First-principles data

When a V_{O}⁰ center in Rh3Nb4O14 (P4_2/mnm) is calculated with DFT-r2SCAN, the vacancy-induced Δμ_tot is 0.00 μB.
When a neutral O vacancy in CsTaTeO6 (Imma) is calculated with DFT-r2SCAN, the vacancy-induced Δμ_tot is 0.00 μB.
When a V_{As}⁰ center in CsAsS2 (C2/m) is calculated with r2SCAN+rVV10, the vacancy-induced Δμ_tot is 1 μB.
We ran DFT-r2SCAN on a V_{O}⁰ center in Ba4ZnInNb2O12 (P4/mmm) and found that its vacancy-induced Δμ_tot is -3.13 μB.
When a V_{N}⁰ center in Ca3N2 (Ia-3) is calculated with DFT-r2SCAN (remark: unsure), the vacancy-induced Δμ_tot is 0.00 μB.
We ran DFT-HSE06 on a V_{O}⁰ center in Mg2NiW2TeO12 (P2/c) and found that its vacancy-induced Δμ_tot is 0.00 μB.
When a V_{Pd}⁰ center in Sr5La2Pd17 (P3m1) is calculated with DFT-r2SCAN, the vacancy-induced Δμ_tot is 0.00 μB.
When a V_{N}⁰ center in Si15O8N14 (Cc) is calculated with DFT-r2SCAN, the vacancy-induced Δμ_tot is 1 μB.
We ran DFT-r2SCAN on a V_{Mg}⁰ center in Mg10AlSi8AsP20 (I-4) and found that its vacancy-induced Δμ_tot is 0.00 μB.
When a neutral O vacancy in La2MgTiO6 (P21/c) is calculated with DFT-r2SCAN, the vacancy-induced Δμ_tot is 0.00 μB.
We ran DFT-r2SCAN on a V_{Zn}⁰ center in Sc4Ag3Zn3 (P4/mmm) and found that its vacancy-induced Δμ_tot is 0.00 μB.
When a V_{Er}⁰ center in Er2RhSi3 (P6_3/mmc) is calculated with DFT-r2SCAN (remark: 4f moments left out), the vacancy-induced Δμ_tot is 0.00 μB.
We ran DFT-r2SCAN on a neutral N vacancy in CaTiN2 (I-42d) and found that its vacancy-induced Δμ_tot is 1 μB.
We ran DFT-r2SCAN on a V_{O}⁰ center in SrThO3 (R3c) and found that its vacancy-induced Δμ_tot is 0.00 μB.
When a V_{Ni}⁰ center in FeNiSb6 (Pn-3) is calculated with DFT-r2SCAN, the vacancy-induced Δμ_tot is 0.00 μB.
We ran r2SCAN+rVV10 on a V_{Cu}⁰ center in Cu2Al2Te3Se (C2) and found that its vacancy-induced Δμ_tot is 0.00 μB.
When a V_{Se}⁰ center in Y2MgCd3As2Se4 (Pm) is calculated with r2SCAN+rVV10, the vacancy-induced Δμ_tot is 0.00 μB.
When a V_{Sr}⁰ center in SrSn (Cmcm) is calculated with DFT-r2SCAN, the vacancy-induced Δμ_tot is 0.00 μB.
We ran r2SCAN+U+rVV10 on a V_{Mo}⁰ center in ThTaMoO6 (P2_1/c) and found that its vacancy-induced Δμ_tot is 2 μB.
We ran r2SCAN+rVV10 on a V_{Se}⁰ center in Sc2Se3 (Ia-3) and found that its vacancy-induced Δμ_tot is 0.86 μB.
When a V_{O}⁰ center in CaTh4(AsO4)6 (C2) is calculated with DFT-r2SCAN, the vacancy-induced Δμ_tot is 0.00 μB.
We ran DFT-r2SCAN on a V_{Pt}⁰ center in TaPtGa (F-43m) and found that its vacancy-induced Δμ_tot is 0.00 μB.
We ran DFT-r2SCAN on a V_{Cd}⁰ center in Ca2Cd15Al2Si6O32 (P-1) and found that its vacancy-induced Δμ_tot is 1.99 μB.
When a V_{O}⁰ center in Ba4La2Cu4Ta2O17 (P4/mmm) is calculated with DFT-r2SCAN, the vacancy-induced Δμ_tot is 0.00 μB.